Calculated properties

At the r²SCAN+rVV10 level, cubic cesium silver indium chloride shows a distance to the next valence band of 0.00 eV.

At the r²SCAN level, MgNiSb (Pnma) shows a resistivity times mean free path along worst axis of 17.6 ×10⁻¹⁶ Ω m².